| formula | system | method | shortest Rh-Rh bond length in the cluster [angstrom] | minimum distance to surface O atoms [angstrom] | cluster net charge from Bader analysis [e] | net Hirshfeld spin moment of the cluster [μ_B] | cluster–support adhesion energy, E_adh (gas-phase cluster fixed in the adsorbed geometry as reference, positive for binding) [eV] |
|---|---|---|---|---|---|---|---|
| cluster of 4 Rh atoms on the bare monoclinic ZrO2(-111) surface | lowest-energy flat-lying configuration | r²SCAN+rVV10 | 2.34 | 2.11 | 0.19 | 3.8 | 5.56 |